Simulation summary

r²SCAN gives a Ga atom (bonded to 4 O; 2.80 Å from the defect) at interstitial H (charge -1; as H on metal; nearest metals Zn at 1.6 Å, Zn at 1.8 Å, Ga at 2.8 Å, Ga at 3.0 Å and In at 3.1 Å) in amorphous InGaZnO4 generated with a cooling rate of 3 K/ps (remark: not checked against measurements; a learned potential made the glass; usually not the lowest form at this charge; without the cell's charged background, about 0.2 eV higher per unit of positive charge; with the core hole its sign may differ) an initial-state ΔBE(Ga 1s) vs. the Ga mean in the defect-free film of 0.26 eV and a Ga 1s binding energy shift in the initial-state approximation, relative to the same atom without the defect of -0.01 eV.